Simulation summary

According to rev-vdW-DF2, a 6-atom Zn cluster on α-cristobalite SiO2(101) with 2.4 OSiMe3 and 2.4 OH per nm² (lowest form found, unreacted with the surface) (remark: the same calculation in r2SCAN+rVV10 missed its lab check; an atom lies within the surface; may include a change of the surface itself; includes the cost of raising sunken adatoms to the surface) has an energy gain per atom on clustering of isolated adatoms (positive if clustering is favorable) of 0.10 eV and a reaction energy for cluster(N) → cluster(N−1) + isolated adatom, all adsorbed of 0.14 eV.

At the PBEsol level, w-Al₀.₆₇Sc₀.₃₃N:Y with Y at 16.7% of cation sites ((0001) film with εxx = εyy = -3% in the film plane, one Al₂₄Sc₁₆Y₈N₄₈ SQS supercell, all dipoles reversed together via the layered hexagonal structure) shows a Psp (half the switching charge along c) of 109.0 μC/cm2.

According to PBEsol on r2SCAN+rVV10 geometries, P-doped rutile TiO₂ (4 P on Ti sites and 1 Ti vacancy per 12 formula units) (most stable of the configurations tested, unstressed C2 structure, axes as in ideal rutile with a ≤ b) (remark: not checked against measurements; the rutile cell is partly reconstructed) has a ⟨Z*aa⟩ of O of -2.42 e, an average Z*bb(O) of -2.55 e and a mean O Born charge Z* parallel to the c axis of -2.40 e.

At the r2SCAN level, an O atom (bonded to 1 In and 2 Ga at 1.83 to 2.09 Å) in amorphous In-Ga-Zn-O (In:Ga:Zn = 1:4:1) (melt-quench model no. 5, without defects) (remark: such values missed their lab check; a learned potential made the glass) shows a ¹⁷O C_Q of 5.72 MHz and an electric field gradient asymmetry parameter of 0.19.

At the TASK level, an As vacancy in the interfacial region of pseudomorphic In₀.₅Al₀.₅As on In₀.₅Ga₀.₅As(001) (0.7 Å into the In0.5Ga0.5As from interface 1, at a site bonded to 1 Al + 1 Ga + 2 In) (remark: one site in one model; a metastable level in HSE06; the same calculation in HSE06 missed its lab check) shows a (+1/0) charge transition level above the VBM of In₀.₅Ga₀.₅As of 0.68 eV and a (0/-1) charge transition level above the VBM of In₀.₅Ga₀.₅As of 0.71 eV.

At the LAK on r2SCAN geometries level, an H atom (of a hydroxyl; nearest O at 0.965 and 2.67 Å; its O has Zn at 2.05 Å (which has 4 O), Zn at 2.12 Å (5 O), Zn at 2.13 Å (5 O)) at interstitial H (charge -1; as a hydroxyl; nearest metals Zn at 2.5 Å, Zn at 2.5 Å, In at 2.7 Å, Zn at 2.7 Å and Zn at 2.8 Å) in amorphous In-Ga-Zn oxide (In:Ga:Zn = 1:1:4) (remark: such values missed their lab check, which had only other elements; a learned potential made the glass; metals trap two of the electrons, and in HSE06 such forms are almost never as stable as charge +1; includes a lasting rearrangement of the glass) shows an electric quadrupole coupling constant C_Q of the ²H nucleus of 0.306 MHz and an electric field gradient asymmetry parameter of 0.03.

At the DD-PBE0 level, self-trapped holes (a peroxide at charge +2) in amorphous In-Zn oxide (In:Zn = 5:1) (Fermi level at the conduction band minimum, against the perfect film) (remark: a learned potential made the glass; not checked against measurements, and a related check on crystals missed) shows a SD over sites of ΔHf at EF = EV, q = +2 of 0.53 eV.

According to transition-state theory with Eckart tunneling on r2SCAN-D4//ωB97X-D3(BJ), the gas-phase abstraction Ir(acac)(CO)2 + O → Ir(CH3C(O)CHC(CH2)O)(CO)2 + OH (acac: acetylacetonate) (remark: not checked against measurements) has a log10 rate constant (cm3 molecule-1 s-1, 100 °C, high-P limit) of -9.6, a log10 rate constant (cm3 molecule-1 s-1, 200 °C, high-P limit) of -9.9, a log10 rate constant (cm3 molecule-1 s-1, 300 °C, high-P limit) of -10.2 and a log10 rate constant (cm3 molecule-1 s-1, 400 °C, high-P limit) of -10.4.

According to r2SCAN+rVV10, the reaction P-O + HBr → P-Br + H-O of one molecule with one P-O bond in Si₃₂P₄O₇₄ supercell representing PSG with Si/P = 8 (at one 1.58 Å bond picked for a low transition state and for a low product, with the attacked P bonded to 4 O, and the leaving O to 1 P and 1 Si at an angle of 143° to the bond, with the molecule beside it, before it reacts) (remark: the glass is a bond-switching model) has a P(attacked)–O(leaving) distance of 1.56 Å, a P–Br_mol distance at the attacked P of 3.67 Å, a d(Br_molecule–H_transferred) of 1.58 Å and a distance between the leaving-group oxygen and the transferring hydrogen of 3.42 Å.

According to DD-PBE0 on HSE06 geometries, a nearest-neighbor Al_Si–Al_Si pair in 4H-silicon carbide [P6₃mc] (4H polytype, charge 0, spin 1, on the quasi-cubic site of Si and the quasi-cubic site of Si, about Cs symmetry, nucleus: C with 2 Si at 1.83 to 1.84 Å and 2 Al at 1.98 to 1.99 Å, with the most spin) (remark: the ground state is unsure; probably depends on the cell's size) has an isotropic HFCC for ¹³C of 9.19 MHz, an anisotropic ¹³C HFC A_aniso (A∥ = A_iso + 2A_aniso) of 11.8 MHz and an integrated spin magnetization in the atom's Voronoi volume of 0.313 electrons.

At the r2SCAN on HSE06 geometries level, Zr on Al's site next to Zr on Al's site in wurtzite AlN [P63mc] (charge +1, spin 1/2, about Cs symmetry, nucleus: Al with 4 N at 1.86 to 1.90 Å, 3.15 Å from the atom with the most spin, mean of 2 alike) (remark: the isotropic part lacks core polarization) shows an isotropic hyperfine parameter a for ²⁷Al of 13.5 MHz and an axial part b of the aluminum-27 hyperfine interaction (A∥ = A_iso + 2b) of 0.77 MHz.

At the r2SCAN on r2SCAN+rVV10 geometries level, a surface O atom (bonded to 3 Hf, and to Ge of the adsorbate; 1.3 Å below the adsorbate-free surface's top heavy atom) beside reacted GeCl4 (split into Cl3Ge (on Hf and O) and Cl (on Hf)) on (-111)-oriented monoclinic HfO₂ after surface hydroxylation (2.3 × 10¹⁴ terminal and 2.3 × 10¹⁴ bridging OH groups/cm²) (surface coverage 0.76 nm⁻²) (remark: other products may be lower) shows an initial-state Bader charge of O (no core hole) of -1.34 e and a q_Bader(O) with the core hole (hole charge included) of -0.83 e.